LAK on r2SCAN geometries gives an O atom (bonded to 1 In and 2 Ga at 1.85 to 2.13 Å) in amorphous mixed oxide of indium, gallium and zinc in the atomic proportions 1:4:1 (defect-free, quenched sample 4) (remark: such values missed their lab check; a learned potential made the glass) a ¹⁷O NMR quadrupolar coupling parameter C_Q of 5.05 MHz.